U2PN2 (space group P-3m1), (10-11) slab, 5.8 Å film; DFT-LDA; net magnetization: 0.42 μB per atom
manganese aluminum oxide (Mn2AlO6) (space group P-31m), (10-10) slab, 4.1 Å film; GGA-PBEsol; net magnetization: 0.33 μB per atom
intermetallic Ru3Co2Ni2 (space group R-3m), (10-11) slab, 8.9 Å film; GGA-PBEsol; net magnetization: 0.45 μB per atom
intermetallic Zr2CrZn (space group P4/mmm), (110) slab, 11.5 Å film; r²SCAN+rVV10; net magnetization: 0.44 μB per atom
VSnS2Se2 (space group P2/m), sheet, 2 layers; MS0 (remark: doubtful: the cells may differ in a second way, such as a distortion that only some of them made, so their differences needn't come from the stated change); net magnetization: 0.14 μB per atom
intermetallic Pt4NiCu5, (100)-oriented film, about 13 Å thick (on the ordered crystal's own axes); BLYP; net magnetization: 0.10 μB per atom
intermetallic Np2Ni2In (space group P4/mbm), (100) slab, 7.0 Å film; GGA-PBEsol (remark: not the ground state); net magnetization: 1.53 μB per atom
Rb2CrCl4 (space group I4/mmm), (100) surface, 12.4 Å film; HSE12s; net magnetization: 0.57 μB per atom
intermetallic CoNiCu3 (space group R3m), (11-20) slab, 6.2 Å film; SOGGA; net magnetization: 0.41 μB per atom
Tl2MnCl2Br4 (space group I4/mmm), (101) slab, 5.7 Å film; HSE; net magnetization: 0.33 μB per atom
CeTeCl (space group P4/nmm); GGA-PBEsol; net magnetization: 0.33 μB per atom
intermetallic HfTa2Mn3 (space group P4/mmm), (110) slab, 6.5 Å film; GGA-PBEsol; net magnetization: 0.54 μB per atom
chromium thiochloride (space group P3m1), nanosheet, 2 layers; DFT-LDA; net magnetization: 1.00 μB per atom
intermetallic Fe3Pt2Ni5 (space group P4/mmm), (110) slab, 3.7 Å film; GGA-PBEsol; net magnetization: 1.34 μB per atom
Rb2NaCuF6 (space group Fm-3m); r²SCAN+SOC; net magnetization: 0.20 μB per atom
Co3Zn (space group R-3m); r²SCAN; net magnetization: 1.33 μB per atom
intermetallic Eu5Pd2 (space group C2/c); r²SCAN; net magnetization: 5.24 μB per atom
intermetallic Mn2FePtPd8 (space group Cm); HSE; net magnetization: 1.24 μB per atom
intermetallic Ni3Fe (space group P4/mmm), (110) slab, 3.5 Å film; PBEsol+SOC; net magnetization: 1.27 μB per atom
gallium vanadium oxide (Ga2V2O7) (space group C2/m), (010) slab, 4.3 Å film; r²SCAN+rVV10; net magnetization: 0.18 μB per atom
TbCuSb2 (space group P4/nmm); PBEsol+SOC; net magnetization: 1.44 μB per atom
manganese silver aluminum sulfide (Mn2Ag2AlS6) (space group C2/m), (010) slab, 5.1 Å film; HSE; net magnetization: 0.64 μB per atom
MnCo4Ge6 (space group I-42m), (001) surface, 4.3 Å film; r²SCAN; net magnetization: 0.63 μB per atom
KFeAgF6 (space group C2); GGA-PBEsol; net magnetization: 0.44 μB per atom
intermetallic IrCo2Ni, (11-20)-oriented film, about 8 Å thick, with Pt for the outermost Co; HISS; net magnetization: 1.18 μB per atom
intermetallic CoCu2Al (space group C2/m), (010) slab, 4.0 Å film; GGA-PBEsol (remark: doubtful); net magnetization: 0.16 μB per atom
iron nickel germanide (FeNiGe) (space group P-62m); AM05; net magnetization: 0.72 μB per atom
sodium thallium chromium chloride (NaTl2CrCl6) (space group P-3m1); HSE12s; net magnetization: 0.30 μB per atom
nickel bismuth oxide (NiBi2O6) (space group P42/mnm); r²SCAN (remark: doubtful); net magnetization: 0.22 μB per atom
intermetallic Mn2Ga5 (space group P4/mbm), (100) slab, 8.7 Å film; HISS; net magnetization: 1.08 μB per atom
gadolinium rhodium silicide (GdRhSi) (space group Pnma), (110) slab, 3.7 Å film; HSE; net magnetization: 2.41 μB per atom
vanadium(IV) oxide(R), (110) slab, 9.6 Å film; r²SCAN+D3(BJ)-ATM; net magnetization: 0.33 μB per atom